Computed values

1. MnFeNiGa (#216), at 2.5 GPa: DFT-LDA density of states within about 0.2 eV of the Fermi energy 0.741 states/eV per atom, avg. Fermi velocity v_F 1.456 10⁵ m/s, near-E_F spin polarization 75.39 %, largest local magnetic moment (spin contribution) 2.639 μB
2. Ga2AlN2P (#156): vdW-DF-cx density of states within about 0.2 eV of the Fermi energy 0.092 states/eV per atom
3. Zr2Al (#140), lattice parameters set to Zr2Si values: r2SCAN meta-GGA density of states within about 0.2 eV of the Fermi energy 0.936 states/eV per atom
4. Mg3Ca (#225): DFT-LDA (remark: doubtful: the k-mesh, or the interpolation on it, may be too coarse) density of states within about 0.2 eV of the Fermi energy 0.593 states/eV per atom, avg. Fermi velocity v_F 6.061 10⁵ m/s
5. GePb3C3Sn (#38): HSE06 hybrid DFT density of states within about 0.2 eV of the Fermi energy 0.090 states/eV per atom
6. hexagonal close-packed K: DFT-LDA density of states within about 0.2 eV of the Fermi energy 0.727 states/eV per atom, avg. Fermi velocity v_F 7.785 10⁵ m/s
7. MoRuRhPt (Pmmm): DFT-LDA density of states within about 0.2 eV of the Fermi energy 0.966 states/eV per atom, avg. Fermi velocity v_F 3.933 10⁵ m/s
8. Nb2AlC (#160): GGA-PBEsol density of states within about 0.2 eV of the Fermi energy 0.386 states/eV per atom, avg. Fermi velocity v_F 4.881 10⁵ m/s, Drude ħω_p (rms average over x, y and z) 4.711 eV, ω_p (basal plane) 5.529 eV, Drude plasma frequency for light polarized along c 2.334 eV, direction-averaged ρλ 12.71 10⁻¹⁶ Ω m²
9. BaHgGa2Al (#119), lattice parameters set to BaZnGa2Al values: HSE06 hybrid DFT density of states within about 0.2 eV of the Fermi energy 0.230 states/eV per atom
10. YScSi2 (#38): GGA-PBEsol density of states within about 0.2 eV of the Fermi energy 0.546 states/eV per atom, avg. Fermi velocity v_F 4.117 10⁵ m/s
11. Al2MoVN4 (#156): LAK density of states within about 0.2 eV of the Fermi energy 0.281 states/eV per atom
12. Sc2CdGa (Fm-3m), on the lattice of Sc2ZnGa: OFR2 density of states within about 0.2 eV of the Fermi energy 0.729 states/eV per atom, avg. Fermi velocity v_F 2.758 10⁵ m/s
13. NbMoNiAl (#216): SOGGA11 density of states within about 0.2 eV of the Fermi energy 0.584 states/eV per atom, avg. Fermi velocity v_F 2.260 10⁵ m/s
14. SrHf2Pt2 (#139): DFT-LDA density of states within about 0.2 eV of the Fermi energy 0.549 states/eV per atom
15. ordered YIn0.5Ga0.5 (#38): GGA-PBEsol density of states within about 0.2 eV of the Fermi energy 0.869 states/eV per atom, polycrystalline shear modulus in the Voigt-Reuss-Hill approximation 37.18 GPa, Hill-averaged Young's modulus 94.37 GPa, Drude ħω_p (rms average over x, y and z) 3.303 eV, direction-averaged ρλ 16.59 10⁻¹⁶ Ω m², Poisson's ratio (Voigt–Reuss–Hill average) 0.269
16. Y2Ru2Zn (Immm), +3.6% shear strain between [010] and [100]: r2SCAN meta-GGA density of states within about 0.2 eV of the Fermi energy 0.808 states/eV per atom, E_strain 3.458 meV/atom, τ_shear 1.585 GPa